r²SCAN ΔSCF on r²SCAN+rVV10 geometries predicts that a surface Ru atom (bonded to H and 9 Ru; level with the adsorbate-free surface's top heavy atom) beside intact adsorbed SiH2(NHtBu)2 on clean Ru(0001) (areal coverage of 0.63 per square nanometer) (remark: its lab check passed, but had no case like this; at best metastable, as a reacted form is lower) has a binding energy of the Ru 3d5/2 photoemission line (zero at the Fermi level, calibrated using one measured line) of 279.66 eV, a Ru 3d5/2 binding energy shift relative to the substrate peak of -0.33 eV, a Ru 3d5/2 core-level shift excluding final-state screening, relative to the same line of the substrate of -0.27 eV and a final-state relaxation term in BE(Ru 3d5/2) − BE(substrate Ru 3d5/2) of -0.06 eV.